DFT results

Calculations on Pb at the In position (12-fold site) in Ca3 Ge2 In4 [P31m, no. 157] (site fraction 1/12) with vdW-DF3-opt2 yield a DOS within ~0.4 eV of EF of 0.382 states/eV per atom. Calculations on Ag at the Au position (site 4 of 5) in Au14 Cu1 Mg1 [P4/mmm, no. 123] (site fraction 1/28) with LDA yield a DOS within ~0.4 eV of EF of 0.291 states/eV per atom. Calculations on a neutral Nb vacancy in NbFe2 [Fd-3m] (24-atom cell) with PBEsol yield a DOS within ~0.4 eV of EF of 1.212 states/eV per atom, a spin polarization near the Fermi level of -3.26 %, a total magnetization of the cell of 17 μ_B and a largest on-site spin moment of 1.401 μ_B. Calculations on a neutral K vacancy in K2MgCoH6 [P-3] (30-atom cell) with rev-vdW-DF2 yield a DOS within ~0.4 eV of EF of 0.234 states/eV per atom. With LDA, we obtain for neutral O at an interstitial site in B2 Co2 La1 [I4/mmm, no. 139] (calculated in a cell of 25 atoms) a DOS within ~0.4 eV of EF of 0.400 states/eV per atom. With SCAN+rVV10, we obtain for Cl at the Te position (site 1 of 2) in P3 Pt1 Te4 Y8 [R-3m, no. 166] (6.25% Cl doping) a DOS within ~0.4 eV of EF of 0.518 states/eV per atom. With r2SCAN, we obtain for Ag1 Cu2 Ga1 Te4 [Amm2, no. 38] a DOS within ~0.4 eV of EF of 0.478 states/eV per atom. Calculations on Al1 Hf2 N1 Zr1 [Cmc21, no. 36] with MS-PBEl yield a DOS within ~0.4 eV of EF of 0.516 states/eV per atom and a ΔE_mix vs. Cmcm Hf3AlN and Cmcm Zr3AlN of 0.031 meV atom⁻¹. With HSE03, we obtain for Rh1 Si3 Y3 [P-1, no. 2] a DOS within ~0.4 eV of EF of 0.491 states/eV per atom. Calculations on Ta at the vanadium position in Ni3 Se4 V1 [P-43m, no. 215] (site fraction 1/4) with AM05 yield a DOS within ~0.4 eV of EF of 0.870 states/eV per atom. Calculations on NiAs-type AlP [P63/mmc] with r2SCAN yield a DOS within ~0.4 eV of EF of 0.151 states/eV per atom. With TM, we obtain for Co2 Ga1 Hf1 [P63/mmc, no. 194] a DOS within ~0.4 eV of EF of 1.173 states/eV per atom. Calculations on Al6 Co1 Ni4 Rh1 [Pmm2, no. 25] with BEEF-vdW yield a DOS within ~0.4 eV of EF of 0.494 states/eV per atom, a spin polarization near the Fermi level of -3.01 % and a largest on-site spin moment of 0.563 μ_B. With PBEsol, we obtain for a neutral Al vacancy defect (site 3 of 5) in Al7 Cu1 Ni1 Pt3 [Amm2, no. 38] (calculated in a cell of 24 atoms) a DOS within ~0.4 eV of EF of 0.514 states/eV per atom. With HSE06, we obtain for Ta at the Mo position in Mg1 Mo2 Si2 [P4/mbm, no. 127] (site fraction 1/12) a DOS within ~0.4 eV of EF of 0.137 states/eV per atom. Calculations on a neutral Se vacancy in SrLaTeSe [R3m] (28-atom cell) with r2SCAN-L yield a DOS within ~0.4 eV of EF of 0.545 states/eV per atom.